DFT results

BaBiO3 (#2), Sb(Bi) (site 2 of 2), 1 in every 6 substituted
functional: PET-OMAD-S (machine-learned potential)
substitution energy: -2.00 eV

Rb2Ag4S3 (#12), I(S) (site 3 of 3), 1 in every 12 substituted
functional: r2SCAN+rVV10
substitution energy: 0.49 eV

Ca4BiTe2Br (#139), P(Bi), 1 in every 5 substituted
functional: r2SCAN meta-GGA
substitution energy: -0.86 eV

La2AsSb (R-3m), Sn substituting for Sb, 1 in 7
functional: MACE-MPA-0 (machine-learned potential)
substitution energy: 1.52 eV

quartz (SiO2) (#154), Pd(Si), 1 in every 18 substituted
functional: HSE06 hybrid DFT
substitution energy: 11.93 eV

Ga5AlSb6 (#25), In(Al), 1 in every 4 substituted
functional: HSE06 hybrid DFT
substitution energy: 0.21 eV

SrTa4O11 (#182), Bi(Ta) (site 1 of 2), 1 in every 8 substituted
functional: MACE-MPA-0+D3(BJ) (machine-learned potential)
substitution energy: 7.43 eV

Zr2TiC (#187), P(C), 1 in every 8 substituted
functional: DFT (PBEsol)
substitution energy: 0.17 eV

YPdZn (#157), In(Zn), 1 in every 9 substituted
functional: HSE06 hybrid DFT
substitution energy: -0.37 eV

Ta2WMoS8 (P3m1), Sb substituting for Ta (site 1 of 2), 1 in 6
functional: r2SCAN+rVV10
substitution energy: 5.23 eV

Cu2GeS3 (#44), As(S) (next to 3 Cu and 1 Ge), 1 in every 15 substituted
functional: DFT-LDA
remark: doubtful: it includes the strain energy of another functional's geometry
substitution energy: 1.59 eV

ordered InAs0.75Sb0.25 (#115), Te(As) (site 2 of 2), 1 in every 12 substituted
functional: r2SCAN+D3(BJ)
remark: doubtful
substitution energy: 0.14 eV

ordered In0.5Ga0.5Sn (#123), Tl(In), 1 in every 8 substituted
functional: HSE06 hybrid DFT
remark: doubtful: the cells may differ in a second way, such as a distortion that only some of them made, so their differences needn't come from the stated change
substitution energy: 0.54 eV

YSc2N3 (#164), Al(Sc), 1 in every 8 substituted
functional: DFT (PBEsol)
substitution energy: 2.51 eV

Ti3Se2 (#139), P(Se), 1 in every 10 substituted
functional: r2SCAN+D3(BJ)
substitution energy: 0.72 eV

K2Ti2O5 (#12), N(O) (next to 1 Ti), 1 in every 20 substituted
functional: SevenNet-l3i5 (machine-learned potential)
substitution energy: 4.93 eV

ordered ZrW0.5Mo0.5S4 (#25), Se(S) (next to 2 Mo and 1 Zr), 1 in every 16 substituted
functional: r2SCAN meta-GGA
remark: doubtful: it includes the strain energy of another functional's geometry
substitution energy: 0.22 eV

Zr5Pt3 (#193), Hf(Zr) (8-fold site), 1 in every 20 substituted
functional: PET-MAD-S 1.6 (machine-learned potential)
substitution energy: -0.04 eV

Au3Sb2 (#166), Pb(Sb), 1 in every 14 substituted
functional: PET-OMAD-S (machine-learned potential)
substitution energy: 0.06 eV

W4STe7 (P3m1), I substituting for Te (site 1 of 7), 1 in 28
functional: DFT-LDA
remark: doubtful: it includes the strain energy of another functional's geometry
substitution energy: 0.44 eV

CuCd2GaS4 (#8), Zn(Ga), 1 in every 4 substituted
functional: r2SCAN+rVV10
remark: doubtful: it includes the strain energy of another functional's geometry
substitution energy: 0.13 eV

NbS (#164), Cd(Nb), 1 in every 18 substituted
functional: PET-MAD-S 1.6 (machine-learned potential)
substitution energy: 1.71 eV

L12 TiPd3 (#221), Sc(Ti), 1 in every 8 substituted
functional: DFT (PBEsol)
substitution energy: -1.22 eV

Hf10VSnSb4 (#5), Zr(Hf) (6-fold site), 1 in every 20 substituted
functional: HSE06 hybrid DFT
substitution energy: -0.32 eV

rocksalt MnN, F(N), 1 in every 16 substituted
functional: r2SCAN meta-GGA
remark: not the ground state
substitution energy: -2.00 eV

MgV2O6 (#12), Br(O) (2-fold site), 1 in every 36 substituted
functional: DFT-LDA
remark: doubtful: it includes the strain energy of another functional's geometry
substitution energy: 2.39 eV

MgPd5Te (P4/mmm), Cl substituting for Te, 1 in 4
functional: SOGGA
remark: doubtful: it includes the strain energy of another functional's geometry
substitution energy: 2.12 eV

Sr2AgGa4Ge3 (#21), As(Ge) (4-fold site), 1 in every 9 substituted
functional: DFT-LDA
remark: doubtful: it includes the strain energy of another functional's geometry
substitution energy: 0.00 eV

cubic ZnO2, Ge(Zn), 1 in every 8 substituted
functional: BLYP
remark: doubtful: it includes the strain energy of another functional's geometry
substitution energy: 1.69 eV

TiV3In2C2 (#156), Mn(Ti), 1 in every 4 substituted
functional: PET-OMat-S (machine-learned potential)
substitution energy: 1.51 eV

Ga2Al6N7P (P3m1), Pb substituting for Al (site 6 of 6), 1 in 18
functional: DFT (PBEsol)
substitution energy: 4.86 eV

Sr3Fe2O7 (I4/mmm), N substituting for O (site 1 of 3), 1 in 28
functional: r2SCAN meta-GGA
substitution energy: 4.53 eV